Simulation summary

r2SCAN gives cubic Ag4InBi [F-43m, #216] a mean Bader basin volume V_Bader of Ag of 18.8 Å³, a mean Bader basin volume V_Bader of In of 22.8 Å³ and a mean Bader basin volume V_Bader of Bi of 27.2 Å³.
r²SCAN+rVV10 predicts that monoclinic RbAgZrSe3 [P21/m, #11] has an E_hull of 0.0 meV per atom, an energy of cohesion of 4.29 eV atom⁻¹ and a ρ of 5.38 g/cm3.
r2SCAN predicts that ε-vanadyl phosphate [Cc, #9] has a C11 of 229 GPa, a C12 of 60.4 GPa, a C13 of 58.7 GPa, a C22 of 80.5 GPa, a C23 of 10.3 GPa and a C33 of 94.4 GPa.
r2SCAN gives Sc12Cu6Ga [Im-3] a ΔHf of -0.23 eV atom⁻¹.
r2SCAN gives rhombohedral Cs2PaW3O12 [R-3m, #166] an unscreened Drude plasma frequency ħω_p of 1.82 eV, a smallest principal Drude plasma energy ħω_p of 1.70 eV, a position of the lowest plasmon resonance of 0.97 eV, a width of the transparent window on the high-energy side of the plasmon of 2.58 eV, a solar energy absorption of an opaque layer of 82 % and a daylight transmission at 10 nm thickness of 95 %.
r²SCAN+rVV10 gives monoclinic Sr2ZnBiAs [P21/m, #11] an effective mass of electrons of 0.48 m_e.
r2SCAN gives filled skutterudite LaOs4P12 a DOS at the Fermi level of 0.30 per eV per atom.
r²SCAN+rVV10 shifted to the HSE06 gap predicts that trigonal CsNaCeBr6 [P-31c, #163] has a zero-frequency electronic refractive index of 1.76, an electronic part of the relative permittivity (εel) of 3.11, a 589 nm refractive index of 1.87, an optical birefringence (λ → ∞) of 0.003, a birefringence at a wavelength of 589 nm of 0.008 and a direct absorption onset at α = 1 μm⁻¹ of 2.88 eV.
r²SCAN+U predicts that triclinic Fe10OF19 [P1, #1] has a ΔE to next VB (same spin) of 0.14 eV and a depth of the opposite-spin valence-band top below the VBM of 0.00 eV.
r2SCAN gives Y3AuZn3 [Imm2] a net spin moment with SOC of 0.75 μB per formula unit.
r2SCAN predicts that NiRu2Rh2 [C2/c] has a ΔHf of 0.07 eV atom⁻¹.
r2SCAN gives tetragonal SrMgInGe2 [I-4m2, #119] a ΔHf of -0.44 eV atom⁻¹.
r2SCAN gives Hf3PtC [Cmcm] an unscreened Drude plasma frequency ħω_p of 2.97 eV, a smallest principal Drude plasma energy ħω_p of 1.73 eV, a position of the lowest plasmon resonance of 16.15 eV, a Q_LSP (−ε′/ε″) at 633 nm of 0.12, a solar energy absorption of an opaque layer of 45 % and a daylight transmission at 10 nm thickness of 28 %.
r²SCAN+U predicts that triclinic Cu3Mn(SeO3)4 [P-1, #2] has a calculated minimum direct band gap of 0.47 eV.
r²SCAN+rVV10 predicts that orthorhombic Rb2NaInAs2 [Ibam, #72] has a mean net atomic charge of Rb from Bader analysis of 0.73 e, a mean net atomic charge of Na from Bader analysis of 0.79 e, a mean net atomic charge of In from Bader analysis of 0.64 e and a mean net atomic charge of As from Bader analysis of -1.45 e.
r2SCAN predicts that tetragonal La2Rh3AgAs4 [P-4m2, #115] has a plasma energy ħω_p of 3.55 eV, an RMS Fermi velocity of 4.39 ×10⁵ m/s, a product of electrical resistivity ρ and carrier mean free path λ of 18.3 ×10⁻¹⁶ Ω m², a smallest principal plasma frequency of 2.34 eV, a maximum plasma frequency of 4.02 eV and a ρλ product along the best axis of 14.4 ×10⁻¹⁶ Ω m².